{"formula": "Na1 Nd2 O6 Os1(11-3) surface", "sg": "No. 14", "case": "top layer O, then 2 O, from the bulk band edges", "xc": "HSE06", "remark": "4f levels left out", "electron affinity χ [eV]": 3.09}
{"formula": "Pa3 Rh3 Sb4", "sg": "No. 220", "case": "rhodium-site vacancy, growth conditions giving the lowest defect formation energy", "xc": "r²SCAN with HSE06 band edges", "remark": "further charges may be stable", "formation energy at the VBM for charge state +1 [eV]": -0.18, "formation energy at the VBM for charge state 0 [eV]": 0.38, "formation energy at the VBM for charge state -1 [eV]": 0.99, "formation energy at the VBM for charge state -3 [eV]": 3.56}
{"formula": "Cd2 Se3 Zn1", "sg": "No. 44", "case": "selenium antisite on the zinc site", "xc": "HSE06", "remark": "further charges may be stable", "(2+/+) defect level above the top of the valence band [eV]": 0.27, "(2+/+) defect level below the bottom of the conduction band [eV]": 1.44, "(+/0) defect level above the top of the valence band [eV]": 0.50, "(+/0) defect level below the bottom of the conduction band [eV]": 1.21, "(0/2-) defect level above the top of the valence band [eV]": 1.70, "(0/2-) defect level below the bottom of the conduction band [eV]": 0.01}
{"formula": "ordered ZnTe₀.₅Se₀.₅", "sg": "No. 8", "case": "selenium interstitial, growth conditions giving the lowest defect formation energy", "xc": "r²SCAN+rVV10 with HSE06 band edges", "defect formation energy with E_F halfway between the VBM and CBM [eV]": 2.74}
{"formula": "half-Heusler ThPtSn(111) surface", "case": "top layer Th, then Pt, from the bulk band edges", "xc": "HSE06", "ionization energy [eV]": 2.80}
{"formula": "calcium hexafluoroplatinate(01-12) surface", "sg": "No. 148", "case": "top layer F, then 2 F, from the bulk band edges", "xc": "r2SCAN", "electron affinity χ [eV]": 5.22}
{"formula": "hafnium dioxide", "sg": "No. 29", "case": "iron interstitial, growth conditions giving the lowest defect formation energy", "xc": "r²SCAN with HSE06 band edges", "remark": "further charges may be stable", "formation energy at the VBM for charge state -2 [eV]": 14.68}
{"formula": "Bi1 Sb1 Te3", "sg": "No. 10", "case": "tellurium antisite on the bismuth site", "xc": "HSE06", "(+/-) defect level above the top of the valence band [eV]": 0.36, "(+/-) defect level below the bottom of the conduction band [eV]": 0.28}
{"formula": "Au1 Cu1 Sn1(110) surface", "sg": "No. 139", "case": "top layer half a layer of Cu, then AuSn", "xc": "r2SCAN", "average surface stress (f_xx + f_yy)/2 (positive in tension) [N/m]": 0.7}
{"formula": "molybdenum sulfide selenide", "sg": "No. 164", "case": "selenium-site vacancy, growth conditions giving the lowest defect formation energy", "xc": "r²SCAN+rVV10 with HSE06 band edges", "formation energy at the VBM for charge state 0 [eV]": 1.62, "formation energy at the VBM for charge state -1 [eV]": 2.39, "formation energy at the VBM for charge state -2 [eV]": 3.79}
{"formula": "Al5 P3 Se3", "sg": "No. 25", "case": "P–Se antisite pair, charge: 0", "xc": "r2SCAN", "swap energy ΔE_swap for two nearby atoms [eV]": 1.09}
{"formula": "strontium dialuminate", "sg": "No. 15", "case": "carbon-on-oxygen substitution, Wyckoff site 8f, x = 0.19, y = 0.45, z = 0.1, optimal growth conditions for forming this defect", "xc": "r²SCAN with HSE06 band edges", "formation energy at the VBM for charge state +4 [eV]": -2.76, "formation energy at the VBM for charge state +3 [eV]": -1.60, "formation energy at the VBM for charge state +2 [eV]": -0.36, "formation energy at the VBM for charge state +1 [eV]": 1.97, "formation energy at the VBM for charge state -1 [eV]": 6.78, "formation energy at the VBM for charge state -2 [eV]": 11.22}